We ran r2SCAN+U on BaFe2Nb2O9 (Fmm2) and found that its electron occupation of the 2p subshell per oxygen atom is 5.0 and its mean energy of the filled oxygen 2p states measured from the valence band edge is -2.67 eV.

We ran r2SCAN + spin-orbit coupling on Ag3NbSe2S2 (Cmm2, no. 35) and found that its spin splitting of the valence band is 9 meV, its valence-band spin-splitting strength α_v is 0.17 eV Å, its magnitude of the conduction-band spin splitting is 0.00 meV and its k-linear conduction-band spin-splitting coefficient is 0.05 eV Å.

We ran DFT (r2SCAN) on the V-Zn compound VZn2 (I4/mmm, no. 139) and found that its unscreened Drude plasma energy is 4.36 eV, its lowest bulk plasmon energy is 15.15 eV, its solar absorptance at zero transmittance is 43 %, its VLT (10 nm film) is 15 % and its avg. Im ε_inter for λ from 800 to 2500 nm is 25.

We ran r2SCAN+rVV10 shifted to the HSE06 gap on (NO2)OsF6 (Cmmm, no. 65) and found that its refractive index at 589 nm for light polarized along a is 1.58, its refractive index along the b axis at 589 nm is 1.84 and its refractive index along the c axis at 589 nm is 1.61.

When Sc3Pd2Al (P4/mmm) is calculated with DFT (r2SCAN), the average volume per atom is 18 Å³ per atom.

We ran DFT (r2SCAN) on the Y-Ni-Zn-Sn compound Y2Ni3ZnSn4 (P-4m2, no. 115) and found that its DOS(E_F) (with SOC) is 0.36 per eV per atom.

We ran r2SCAN+rVV10 on potassium sodium iridium chloride (KNaIrCl6) (P-31c, no. 163) and found that its electron effective mass in the ab plane is 9.1 m_e and its electron effective mass m_e* along the c direction is 17 m_e.

We ran hybrid DFT (HSE06) on the K-Mg-Zn-Sn compound K4MgZnSn2 (C2/m, no. 12) and found that its computed VBM–CBM gap is 0.5 eV.